* MgZnGe2P4 [I-4]: HSE06 atomic volume 21 A^3/atom
* Pb2MgO3 [Pnma]: r2SCAN atomic volume 17 A^3/atom
* Zn3Te2Se [Cc], (010) surface: r2SCAN (remark: on (010), nearest to Te and Zn) dissociative adsorption barrier of gas-phase H2 (r2SCAN) 1.145 eV, adsorption energy ΔE_ads of H2 dissociated into neighboring fragments, calculated with r2SCAN 1.06 eV, r2SCAN transition-state energy for H2 dissociation 1.14 eV
* TiV3 [Immm], spin-paired calculation: r2SCAN E_f 0.1 eV atom⁻¹
* Ni7GaSi16 [Fm-3m]: r2SCAN volumetric mass density 4.72 g/cm³, E_hull (compound itself excluded from the hull) 115 meV/atom, E_coh 4.79 eV atom⁻¹, Fermi-level density of states 0.24 per eV per atom
* Si2H2S3 [P-42_1c]: HSE06 calculated direct band gap 4.24 eV
* Sc3Hf2Sb3 [Cmcm]: r2SCAN average surface energy γ_avg of the Wulff particle 0.85 J/m², relative area of the most exposed facet family in the Wulff construction 53 %, equilibrium crystal shape (ECS) flatness 1.56, elongation of the equilibrium crystal habit 1.01, sphericity Ψ of the equilibrium particle shape 0.84, formation energy E_f of 5 nm NPs -0.668 eV atom⁻¹
* Zr6CN [P-31c]: r2SCAN bulk modulus 133 GPa
* Al42C18ON18 [P31m], spin-paired calculation: r2SCAN volumetric mass density 3.09 g/cm³, E_coh 5.54 eV atom⁻¹, Fermi-level density of states 0.112 per eV per atom
* BaMg2V2O8 [I4_1/acd]: a search for hops corrected in HSE06 (with a learned potential, which alone relaxed some or all structures) E_m (Cu_i, lowest-barrier path, HSE06) 0.911 eV
* V7Cr [I4/mmm]: r2SCAN atomic volume 13 A^3/atom
* CrTaO4 [I41md]: r2SCAN atomic volume 11 A^3/atom
* ThPtAl4 [Cmcm]: r2SCAN calculated E_gap 0.0 eV
* ZnInAsSe [R3m]: r2SCAN+rVV10 E_f -0.5 eV atom⁻¹
* FeCo4 [I4/m]: r2SCAN maximum local magnetic moment 2.91 Bohr magnetons, μ_0M_s 2.12 T, unsigned degree of spin polarisation at E_F 62 %, magnetic energy difference ΔE = E_other − E_FM (lowest-energy other order) 210 meV per magnetic atom; vs expt.: Fe0.2Co0.8 (alloy): saturation moment per atom 1.95 μB
* YCuO3 [Pnma]: r2SCAN magnetization M 0.0 μB/atom